Simulation summary

Crystal & Space group & Case & Method & Remark & Result \\
\hline
monoclinic HfO2 & P21/c & interstitial N next to interstitial N & DFT (r2SCAN) & N_i–N_i(+6) may not be converged & metastable transition level above valence band (+6/+5) -0.23 eV \\
monoclinic ZrO$_{2}$ & - & Cl$_\text{O}$-F$_\text{i}$ pair & hybrid DFT (HSE06) & - & metastable transition level above valence band (+2/+1) 1.85 eV; metastable transition level below conduction band (+2/+1) 3.36 eV; metastable transition level above valence band (+1/0) 1.08 eV; metastable transition level below conduction band (+1/0) 4.13 eV \\